Calculated properties

amorphous In-Ga-Zn oxide (In:Ga:Zn = 1:4:1), O atom (bonded to 1 In and 2 Ga; to 1 In and 3 Ga without the defect; 3.07 Å from the defect) at an O vacancy holding one H (charge -1; as H on metal; the missing O was bonded to 1 In, 1 Ga and 1 Zn; nearest metals Ga at 1.7 Å, In at 2.0 Å, Zn at 2.2 Å, Ga at 3.2 Å and Ga at 3.7 Å) by DFT (r2SCAN) (remark: such values missed their lab check; a learned potential made the glass; metals trap two of the electrons, and in HSE06 such forms are almost never as stable as charge +1) → quadrupole coupling C_Q of ¹⁷O 4.27 MHz, field-gradient asymmetry η 0.36
4H-SiC (P63mc), Cl on C's site next to interstitial H, on the quasi-cubic site of C, net spin 0 μB at charge +2 and 1 μB at charge +1 by HISS (remark: such values missed their lab check) → emission width at 0 K (electron capture at charge +2) 0.27 eV, emission width at 0 K (hole capture at charge +1) 0.49 eV
W on Ga's site with added H near the interface of amorphous Al2O3 on β-Ga2O3(-201), interface 1, 0.3 Å deep in β-Ga₂O₃ by HISS (remark: one site in one model; not checked against measurements) → binding energy (positive if bound) relative to a free H atom (charge +1 before and after) 1.98 eV, binding energy (positive if bound) relative to a free H atom (charge 0 before and after) 3.21 eV, binding energy (positive if bound) relative to a free H atom (Fermi level at the CBM of β-Ga2O3) 2.98 eV
amorphous In-Zn oxide (In:Zn = 2:1), O atom (bonded to 3 In and 1 Zn; 2.65 Å from the defect) at two interstitial H from a split H2 (charge 0; as one H on metal and a hydroxyl; the metals nearest to either H are Zn at 1.6 Å, Zn at 2.4 Å, In at 2.5 Å, Zn at 2.6 Å and In at 2.7 Å) by HSE06 on r2SCAN geometries (remark: such values missed their lab check; a learned potential made the glass) → quadrupole coupling C_Q of ¹⁷O -1.84 MHz
cleavage of oxygen from surface-bound MoOCl₃, with MoCl₃ and O both staying adsorbed, on Mo₅Si₃(110) terminated by silicon by r2SCAN+rVV10//rev-vdW-DF2 (remark: this method puts whole depositions too far uphill; a bond is so stretched that an adsorbate may be little more than its pieces) → reaction energy (each species adsorbed separately) -1.26 eV
clean iridium (111) surface, ordered monolayer of the phosphonic acid C6H6F9O3P (R-PO(OH)2 → RPO3H* + ½ H2, R = 1H,1H,2H,2H-perfluorohexyl) by optB88-vdW on rev-vdW-DF2 geometries (remark: this kind of calculation missed its lab check) → packing density with the lowest energy per molecule (out of 2.24, 2.62 and 3.14) 3.14 molecules/nm²
the gas-phase ion-pair formation e⁻ + Fe(chd)(CO)3 → Fe(CO)3⁻ + chd⁺ + e⁻, chd: 1,3-cyclohexadiene by B2GP-PLYP-D3(BJ)//ωB97X-D3(BJ) (remark: not checked against measurements; the double hybrid and the other functionals disagree; a ground state's spin is unsure; spin-contaminated) → thermochemical threshold energy at 0 K 10.35 eV
reaction Ru(tmm)(CO)3* → Ru(CH2C(CH)CH2)(CO)3* + H* on Al-terminated RuAl(100) precovered with 22.3 Ru per nm², 1.61 nm² cell, tmm: trimethylenemethane by RPBE//rev-vdW-DF2 (remark: an adsorbed state may be short-lived; it may split as it lands; the program warned about an electronic state; the search may have missed a lower arrangement of the layer) → activation barrier from the adsorbed reactant 0.60 eV
ZnInGaO₄ (R3m, #160), As substitutional on Zn (AsZn), single-mode RTA at T = 300 K, ordered approximant, net defect charge +3 e, 1×10²⁶ defects/m³, e-ph scattering omitted by PBEsol (partly with r2SCAN force constants) + T-matrix and Boltzmann transport (remark: the same calculation in r2SCAN missed its lab check on dopants that give free carriers; the defect's scattering is probably a little low; the real, disordered material conducts heat much less well) → phonon mean free path (below which 50% of the heat is carried) 270 nm
amorphous Ga-Zn oxide (Ga:Zn = 2:1), O atom (bonded to 2 Ga and 1 Zn; 4.00 Å from the defect) at an O vacancy with one H 2.8 Å away (charge -1; as H on metal; the missing O was bonded to 2 Ga and 1 Zn; the metals nearest to the vacant site are Ga at 1.5 Å, Ga at 1.5 Å, Zn at 2.6 Å, Ga at 3.5 Å and Zn at 3.5 Å) by DFT (r2SCAN) (remark: such values missed their lab check; a learned potential made the glass; metals trap two of the electrons) → quadrupole coupling C_Q of ¹⁷O 5.98 MHz, field-gradient asymmetry η 0.39
polar Pca2₁ Hf₀.₅Zr₀.₅O₂ containing Eu on 6.25% of cation sites together with compensating O-site vacancies on 1.56% of O sites, no applied stress, one quasirandom Hf₁₅Zr₁₅Eu₂O₆₃ supercell, single-domain homogeneous reversal by way of the T phase (P4_2/nmc) by DFT (r2SCAN) (remark: not checked against measurements; the tetragonal structure is distorted) → switching barrier 51.1 meV per formula unit, energy of the reversed state relative to the start, with the dopants left in place 23.7 meV per formula unit, spontaneous polarization (half the charge switched along c) 46.8 μC/cm²
zinc-blende GaAs (F-43m), interstitial Ag, charge +1, atom: As with 4 Ga at 2.46 to 2.54 Å and 1 Ag at 2.88 Å, 2.9 Å from the defect by r2SCAN ΔSCF (remark: such values missed their lab check; one k-point can split like atoms by about 0.3 eV) → core-level As 3d binding-energy shift (relative to the perfect crystal) 0.25 eV, initial-state part of the As 3d shift (relative to the perfect crystal) 0.33 eV, final-state (screening) part of the As 3d shift (relative to the perfect crystal) -0.08 eV
interstitial B atom beneath the Ru(10-11) surface, 1.5 B nm⁻², minimum-energy site for 2.15 Å ≤ depth ≤ 4.3 Å by rev-vdW-DF2 → largest displacement of a host atom 0.18 Å, strain energy of the host lattice 0.91 eV
single cobalt adatom on Al(111) whose surface layer is a quarter Zr by transition-state theory on PBEsol with r2SCAN+rVV10's prefactor (remark: not checked against measurements; the adatom is metastable, as it's lower once it enters or rearranges the surface; functionals disagree on its spin; the added element's arrangement is assumed) → rate per path of hopping in the easiest direction (25 °C) 49000 s⁻¹, rate per path of hopping in the easiest direction (100 °C) 2e+06 s⁻¹, rate per path of hopping in the easiest direction (250 °C) 1.4e+08 s⁻¹, rate per path of hopping in the easiest direction (400 °C) 1.5e+09 s⁻¹
GaN(10-10) surface carrying 6.1 adsorbed fluorine atoms per nm², with no adsorbates beforehand, 0.99 nm² supercell by RPBE//r2SCAN+rVV10 (remark: a rebuilt layer, which a real surface needn't reach) → shift of the vacuum level from the unmodified surface (against the potential deep in the slab) 1.22 eV
a C dangling bond (backed by three Si, a C adatom over a second-layer C) with added H near the interface of nitrided SiO2 on the polar faces of 4H-SiC, 0.4 Å into the amorphous SiO2 from interface 1, the Si face, (0001), of 4H-SiC against nitrided SiO2 by TASK (remark: one site in one model; one charge is only metastable; a lower structure may be missing; the defect moves or rebonds away from this site; the same calculation in HSE06 missed its lab check) → transition level above valence band of 4H-SiC (+1/0) -0.11 eV
dissociation of adsorbed Co(CH₂CHCH₂)(CO)₃ into adsorbed Co(CO)₃ and CH₂CHCH₂ on the Si-terminated CoSi₂(111) surface precovered with 16.1 silicon atoms per nm², supercell area of 1.49 nm² by harmonic transition-state theory on RPBE//rev-vdW-DF2 (remark: may be too fast, as any rise to the separated fragments isn't counted) → log10 of the forward rate constant in s⁻¹ (200 °C) -1.4, log10 of the forward rate constant in s⁻¹ (300 °C) 1.2, log10 of the forward rate constant in s⁻¹ (400 °C) 3.1, log10 of the reaction probability per collision from the gas (300 °C) -17.1
clean Si(111)-(2×2) adatom surface, band of the rock of GeH3 bonded to Si (mixed with the motion of the slab's own bonds; 4 modes per cell) at the reacting site after the step Ge2H6(g) → GeH3* + GeH3* (at an adatom and the nearest rest atom (bare Si and bare Si)), 1.5 nm² surface cell by DFT (PBEsol) (remark: not checked against measurements; the product may have lower forms; rough, from few k-points) → infrared intensity (per cell, summed over both in-plane directions) 14 km/mol
SiO₂(101) (α-cristobalite, 4.9 single silanols/nm²), reaction O-H* + GeCl4 + pyridine → O-GeCl3* + pyridine·HCl (first ligand exchange), cell area 1.63 nm² by r2SCAN+rVV10 → length of the new Ge-O bond in the product 1.74 Å
thermal ALD of W on W(110) from W((CH3)3CN)2(N(CH3)2)2, then AlH3(N(CH3)3), doses: 10 Pa for 2 s then 100 Pa for 10 s, with 5 s purges by a mean-field microkinetic model on rev-vdW-DF2 (worse than guessing on published processes) (remark: this model missed its lab check; the model has no sink for the precursor's carbon, so any that stays limits growth; the cycles deposit an excess of the co-reactant's metal, with solid AlN favoured; the co-reactant alone keeps depositing its own metal) → net W growth per cycle (100 °C) 0.00 atoms/nm², net W growth per cycle (200 °C) 0.00 atoms/nm², net W growth per cycle (400 °C) 0.00 atoms/nm²
H-precovered InN(000-1), reaction In(CH3)3(g) + H* → In(CH3)2* + CH4(g) (exchange with a surface group; the molecule's C atom bonds to the surface group's H atom, and the rest of the molecule stays on the surface) at a surface N atom, three-quarters of the surface atoms H-terminated, A = 1.30 nm² per cell by rev-vdW-DF2//r2SCAN+rVV10 (remark: not checked against measurements) → adsorption energy before reaction (negative if bound) -1.52 eV, reaction energy (from the separated reactants to the separated products) -1.07 eV, reaction energy (from the separated reactants to the adsorbed products, before desorption) -0.84 eV
wurtzite ZnO(10-10) fluorinated to 11.9 F/nm², C atom (bonded to 3 F and C; one of 2 alike) of intact adsorbed hexafluoroacetylacetone (enol), adsorption density 0.75 nm⁻² by HSE06 ΔSCF on r2SCAN+rVV10 geometries (remark: not checked against measurements; the surface is metastable, as it has a lower form; at best metastable, as a reacted form is lower; a bond of the surface opens) → core-level C 1s binding-energy shift (relative to C bonded to 3 F and C in gaseous Hhfac, a mean over 2 such atoms) 0.19 eV
monoclinic HfO₂, complex formed by an In substitutional on Hf and a F substitutional on O (InHf–FO), lowest-energy structure taken separately for each charge by DFT (r2SCAN) (remark: not checked against measurements) → relaxation volume (charge -2, Fermi level at the valence band top) 9.4 Å³, relaxation volume (charge -2, Fermi level at the conduction band bottom) 7.7 Å³, slope of the formation energy with tensile biaxial strain in the (001) plane (charge -2, Fermi level at the valence band top) -23 meV/%, slope of the formation energy with tensile strain under uniaxial stress along [100] (charge -2, Fermi level at the valence band top) -53 meV/%
[Ba(C₃H₂O₄)(OH)(H₂O)₅]- in aqueous media, distorted capped trigonal prismatic, singlet, ligand bound by 1 carboxyl O; ligand, in any protonation state: malonate by B3LYP-D4/C-PCM with no outer waters → O-H bond length of the most positive H 0.970 Å, zero-point energy 476.3 kJ/mol, coordination number of Ba 7
Cu (Fm-3m, #225), pair of substitutional Zr and F atoms on the Cu sublattice, d = 4.49 Å vs 4.37 Å on the ideal lattice, 1 host neighbor in common, 108-site cell by DFT (r2SCAN) → shortest F-Cu distance 2.19 Å, displacement of F off the lattice site 0.45 Å
γ-InSe (R3m) with Sn on 3.12% of the In sites (5.3×10²⁰ cm⁻³), bulk layered crystal, periodic array of neutral dopants, site beside 3 Se and 1 In (in its layer's upper half, along z), at the undoped r2SCAN+rVV10 lattice, site symmetry m, no spin-orbit coupling by LAK on r2SCAN+rVV10 geometries (remark: not checked against measurements; another form is close in energy, and other methods may prefer it) → computed mean energy of the majority-spin impurity band in the gap (above the valence band edge) 0.78 eV, computed bottom of the majority-spin impurity band in the gap (above the valence band edge) 0.64 eV, computed top of the majority-spin impurity band in the gap (above the valence band edge) 0.82 eV, filling of the majority-spin impurity band in the gap 100 %, share on Sn of the majority-spin impurity band in the gap 21 %, share on Sn's neighbors of the majority-spin impurity band in the gap 49 %
amorphous Ga2O3, Ga atom (neighbours O at 1.80, 1.82, 1.82 and 1.88 Å; nearest metal Ga at 2.89 Å; 2.51 Å from the defect) at interstitial H (charge +1; as a hydroxyl; nearest metals Ga at 2.5 Å, Ga at 2.5 Å, Ga at 2.8 Å, Ga at 2.9 Å and Ga at 3.2 Å) by HSE06 on r2SCAN geometries (remark: such values missed their lab check; a learned potential made the glass; includes a lasting rearrangement of the glass) → quadrupole coupling C_Q of ⁷¹Ga 21.3 MHz, field-gradient asymmetry η 0.59
rhombohedral BaTiO₃, Mo substitutional on Ti (MoTi) by DFT (r2SCAN) → Bader charge of the Mo atom (defect charge +2) 2.83 e, Bader charge of the Mo atom (defect charge +1) 2.58 e, Bader charge of the Mo atom (defect charge 0) 2.33 e, Bader charge of the Mo atom (defect charge -1) 2.08 e
amorphous 2:1:3 indium-gallium-zinc oxide, O atom (neighbours Ga at 1.89 Å (which has 4 O), Zn at 1.95 Å (5 O), Zn at 1.96 Å (4 O), In at 2.18 Å (6 O)), defect-free, melt-quenched sample 4, broadened by 1 eV, energy scale aligned to the experimental peak of ZnO by r2SCAN with a full core hole (remark: such values missed their lab check; a learned potential made the glass) → onset of the O K-edge absorption (where the cross-section reaches 0.25 Mb) 532.61 eV, centroid of the O K-edge absorption (over 528 to 548 eV) 538.96 eV, peak energy of the O K-edge absorption (1st of 2 peaks) 534.8 eV, peak energy of the O K-edge absorption (2nd of 2 peaks) 537.3 eV
Ti₂N (P4₂/mnm, #136), vacancy-mediated Zn diffusion, substitutional on the Ti site, paired with a Ti vacancy, chemical potentials limited by the elemental phases or spontaneous vacancy formation, competing compounds neglected by PBEsol on r2SCAN geometries (remark: the same calculation in r2SCAN missed its lab check; diffusion in real samples may be far faster) → activation energy of diffusion with equilibrium vacancies (Ti-rich) 6.04 eV, activation energy of diffusion with equilibrium vacancies (N-rich) 3.83 eV
amorphous In-Ga oxide (In:Ga = 2:1), O atom (bonded to 2 In and 1 Ga; 4.00 Å from the defect) at interstitial H (charge -1; as H on metal; nearest metals In at 1.8 Å, In at 2.0 Å, Ga at 2.7 Å, In at 3.5 Å and In at 3.6 Å) by DFT (r2SCAN) (remark: such values missed their lab check; a learned potential made the glass; usually not the lowest form at this charge; includes a lasting rearrangement of the glass) → quadrupole coupling C_Q of ¹⁷O 5.63 MHz, field-gradient asymmetry η 0.33
amorphous In-Zn mixed oxide with a molar In-to-Zn ratio of 1:1, O atom (bonded to 3 In and 1 Zn; 3.81 Å from the defect) at interstitial H (charge -1; as H on metal; nearest metals In at 1.8 Å, Zn at 2.6 Å, In at 3.1 Å, Zn at 3.1 Å and Zn at 3.1 Å) by DFT (r2SCAN) (remark: not checked against measurements; a learned potential made the glass; usually not the lowest form at this charge; without the cell's charged background, about 0.2 eV higher per unit of positive charge; with the core hole its sign may differ) → initial-state O 1s binding-energy shift (relative to its element's mean in the defect-free film) 0.30 eV, initial-state O 1s binding-energy shift (relative to the same atom without the defect) -0.04 eV